First-principles data

According to r2SCAN+rVV10, C12H10N2S2 (No. 4) has an electron density of states mass of 15 m_e, an effective density of conduction states at 300 K of 1.5e+21 per cm³, a distance to the next conduction band of 0.00 eV, a hole mass of 6.8 m_e, a hole density of states mass of 5.2 m_e and an effective density of valence states at 300 K of 2.9e+20 per cm³.
According to r2SCAN+U+rVV10, RbCuMn2Cl8 (No. 147) has an electron density of states mass of 3.4 m_e, an effective density of conduction states at 300 K of 1.6e+20 per cm³, a distance to the next conduction band of its spin of 0.04 eV, a distance to the conduction bottom of the other spin of 3.88 eV, a hole mass of 2.8 m_e and a hole density of states mass of 2.5 m_e.